Task: estimate the RPBE result for interfacial diffusion of Nb at the Rh(111)/α-Al2O3(0001) coincidence interface with Al termination (coincidence-site match of 3:1 surface cells, θ = 30°, Al2O3 strain -2.2%, -2.2%) (remark: the same calculation in r2SCAN missed its lab check; an idealized interface; the cell's two interfaces act on each other across the thin layer).
Answer: energy of substitutional Nb relative to the lowest-energy Nb configuration there 0.00 eV